1. F/a-Al2O3 at 7.2 F atoms nm⁻², surface Al atom (bonded to 2 F and 2 O; 2.4 Å below the surface's top heavy atom): r2SCAN on r2SCAN+rVV10 geometries (remark: one small patch, and a learned potential made the glass; the surface is metastable, as it has a lower form) atoms-in-molecules (AIM) charge on Al in the ground state 2.50 e, Bader charge of Al with the core hole (hole charge included) 3.01 e
2. one Al atom on free-standing pristine monolayer h-BN, where it lands: r2SCAN+rVV10 net Bader charge of Al 0.11 e, Al magnetic moment (Hirshfeld) 0.75 Bohr magnetons, total spin magnetic moment 1 Bohr magnetons, r_min(Al–N) 2.67 angstrom, r_min(Al–B) 3.00 angstrom
3. clean (10-10) surface of AlN, Al atom (in AlCl2; bonded to 2 Cl, and to 2 N and Al of the surface) of reacted AlCl3 (split into AlCl2 (on Al and N) and Cl (on Al)), surface concentration Γ = 1.08 nm⁻²: r2SCAN on r2SCAN+rVV10 geometries (remark: other products may be lower) atoms-in-molecules (AIM) charge on Al in the ground state 2.38 e, Bader charge of Al with the core hole (hole charge included) 2.54 e, extra electrons in the adsorbate's Bader volumes with the core hole relative to the ground state (overestimate of charge transfer) 0.47
4. single aluminum adatom on suspended monolayer TiS2 (1T polytype) without defects, in its adsorbed configuration: r2SCAN+rVV10 net Bader charge of Al 1.76 e, r_min(Al–S) 2.26 angstrom